Computed values

| crystal | space group | system | functional | result |
|---|---|---|---|---|
| AlAu2Sr2 | #12 | neutral antisite aluminum on the gold sublattice (9-fold site), 30-atom cell | mBEEF | mean density of states in a window of roughly ±0.4 eV centred on E_F 0.604 states/eV per atom |
| TaHf3Sc4N8 | #166 | substitutional oxygen impurity at the nitrogen site (next to 3 Hf and 3 Sc), 1 in 16 | PBEsol | substitutional energy -1.5 eV |
| RuZr5 | #123 | neutral zirconium vacancy (site 2 of 3), 24-atom cell | r²SCAN+SOC | mean density of states in a window of roughly ±0.4 eV centred on E_F 1.095 states/eV per atom |
| Pd5HgP | P4/mmm | neutral Hg vacancy, 28-atom cell, from the pure elements | PET-OMat-S (machine-learned potential) | E_form 1.8 eV |